According to RPBE//rev-vdW-DF2, the TiSi(210) surface reaction SiHI3* → SiI3* + H* (Si-terminated slab, cell edges b < c < a) (remark: not checked against measurements; an adsorbate has partly split) has an energy change of the surface reaction, each species adsorbed on its own of -0.37 eV.
According to RPBE//rev-vdW-DF2, the reaction Ir(EtCp)* → Ir(cyclo[C(CHCH3)CHCHCHCH])* + H* on Ir(211) (remark: this method puts whole depositions too far uphill) has an energy change of the surface reaction, each species adsorbed on its own of -0.71 eV.
According to RPBE//rev-vdW-DF2, breakdown of Ti(CH2)Cl3 already adsorbed on N/Ti-terminated TiN(100) into TiCl3* and CH2* (remark: this method puts whole depositions too far uphill) has an energy change of the surface reaction, each species adsorbed on its own of 1.53 eV.
At the r2SCAN+rVV10 level, the reaction HfCl4 → HfCl3* + Cl* at a full inhibitor layer of butylphosphonic acid (bound by BuPO3H2 → PC4H10O3* + ½ H2; 5.7 per nm²) on clean Ru(0001) (1.57 nm² cell) (remark: not checked against measurements; includes a rearrangement of the surface; the inhibitors move aside, over an unknown barrier; the reference layer relaxed to a lower form) shows an energy change of reaction from isolated reactants to adsorbed products of -0.21 eV.
According to r2SCAN+rVV10//rev-vdW-DF2, the reaction CH3CH(CH3)NC(CH3)NC(CH2)CH3* → CH3CH(CH2)NC(CH3)NC(CH2)CH3* + H* on Cu(111) (remark: not checked against measurements) has an energy change of the surface reaction, each species adsorbed on its own of 0.54 eV.
At the optB88-vdW//rev-vdW-DF2 level, the reaction acac* → CH3C(CH)O* + CH3CO* on Si-terminated CoSi2(111) (acac: acetylacetonate) (remark: not checked against measurements) shows an energy change of the surface reaction, each species adsorbed on its own of -0.34 eV.
According to rev-vdW-DF2, the reaction Ni(tmeda)Cl2* + Si* → Ni(tmeda)Cl* + SiCl* on Ni-terminated δ-Ni2Si(100) (axes b < a < c) (tmeda: tetramethylethylenediamine) (remark: this method puts whole depositions too far uphill; the surface itself rearranges) has an energy change of the surface reaction, each species adsorbed on its own of -1.16 eV.
At the rev-vdW-DF2 level, the reaction CH2NC* → CHNC* + H* on Rh(111) (remark: not checked against measurements) shows an energy change of the surface reaction, each species adsorbed on its own of 0.16 eV.
At the optB88-vdW//rev-vdW-DF2 level, CH3NCH* → CH3NC* + H* on the Al-terminated RuAl(100) surface (remark: not checked against measurements) shows an energy change of the surface reaction, each species adsorbed on its own of 0.70 eV.
According to rev-vdW-DF2, H loss from adsorbed CH4 to give CH3* and H* on Al/Ni-terminated NiAl(110) with 12.8 atoms/nm² of predeposited Al (0.94 nm² cell) (remark: not checked against measurements; the surface itself rearranges) has an energy change of the surface reaction, each species adsorbed on its own of 0.16 eV.
According to r2SCAN+rVV10//rev-vdW-DF2, the reaction MoCp(CO)2(NO)* → MoCp(CO)2* + NO* on Mo(110) (remark: this method puts whole depositions too far uphill) has an energy change of the surface reaction, each species adsorbed on its own of -0.49 eV.
According to RPBE//r2SCAN+rVV10, the etch step NF3(g) → F (on 3 Ag) + NF2 (near the surface, with no covalent bond to it) (NF3 breaking its N-F bond) on clean Ag(111) (1.15 nm² cell) (remark: not checked against measurements; the path was followed in a higher electronic state) has an energy change from the separated reactants to the product of -0.50 eV.
According to RPBE//r2SCAN+rVV10, the reaction SiHCl(g) → SiHCl* (addition to dangling bonds; one Si atom bonds to the bare site) at a bare Si atom on 4H-SiC(11-20) with all other sites capped by H (a neighbouring C bears H, 1.07 nm² cell) (remark: not checked against measurements) has an energy change on going from the separated reactants to the product of -1.56 eV.
According to optB88-vdW//r2SCAN+rVV10, the reaction O-H* + Si(nPr)(OMe)3 → O-Si(nPr)(OMe)2* + MeOH (Si(nPr)(OMe)3 = trimethoxy(propyl)silane) on amorphous MoO3 slab with a surface OH density of 4.1 per nm², modeling the native oxide on molybdenum (1.46 nm² cell) (remark: not checked against measurements; one patch of a glass that a learned potential made) has an energy change of reaction from isolated reactants to adsorbed products of -0.93 eV, a ΔE_rxn (separated reactants → separated products) of -0.56 eV and a desorption energy E_des of the gas-phase product of 0.37 eV.
At the rev-vdW-DF2//r2SCAN+rVV10 level, the etch step *Al + *NH2 + HF(g) + HF(g) → *Al-F + HF(g) + NH3(g) (HF turning NH2 into NH3, with a second HF as the proton's relay) on AlN(10-10) with all top-layer Al and N atoms singly terminated by NH2 and H, respectively (0.93 nm² cell) (remark: not checked against measurements) shows a ΔE (separated reactants → separated products) of -1.37 eV, a reaction energy before product desorption (relative to isolated reactants) of -1.37 eV and an energy change on desorption of both gaseous product molecules of 0.00 eV.
At the RPBE//rev-vdW-DF2 level, the surface reaction N(CH3)2* → CH3NCH2* + H* on the Al-terminated γ-TiAl(110) surface (remark: not checked against measurements) shows an energy change of the surface reaction, each species adsorbed on its own of 0.51 eV.